With ωB97X-D3(BJ), we obtain for the first-order saddle point on the gas-phase protolysis pathway from MoF₅ + CH₃OH to Mo(CH₃O)F₄ + HF (doublet PES) a Mo···F separation in the bond undergoing cleavage of 2.16 Å, a Mayer bond order (MBO) of the Mo–F bond being broken of 0.44, a H···O separation in the bond undergoing cleavage of 1.27 Å, a Mayer bond order (MBO) of the H–O bond being broken of 0.38, a Mo-O distance (forming bond) of 1.98 Å and a Mayer bond order (MBO) of the Mo–O bond being formed of 0.75. With ωB97X-D3(BJ), we obtain for the first-order saddle point on the gas-phase protolysis pathway from MoO₂F₂ + H₂O₂ to MoO₂(OOH)F + HF (singlet pathway) a Mo···F separation in the bond undergoing cleavage of 2.17 Å, a Mayer bond order (MBO) of the Mo–F bond being broken of 0.41, a H···O separation in the bond undergoing cleavage of 1.20 Å, a Mayer bond order (MBO) of the H–O bond being broken of 0.50, a Mo-O distance (forming bond) of 2.12 Å and a Mayer bond order (MBO) of the Mo–O bond being formed of 0.68.